First-principles data

| Compound | Space group | Functional | Formation energy [eV per atom] |
|---|---|---|---|
| ordered Si₀.₅Ge₀.₅ | P3m1 | LDA | 0.02 |